Simulation summary

## 4H-carborundum (P63mc), vacancy-mediated Sn diffusion on the Si sublattice, path: the lowest for long-range travel within one plane, charge -2
DFT-r2SCAN results
remark: a rival form or path lies close; not checked against measurements
volume of migration, defined as +∂E_m/∂p: -1.2 Å³